Simulation summary

formula & space group & functional & result \\
\hline
L12 Co₃Ti & - & r²SCAN & net magnetic moment 0.7 μB/atom \\
Ga₃IrLa₃Si₂ & P-62m & r²SCAN & states at Fermi level with spin-orbit coupling 0.26 per eV per atom \\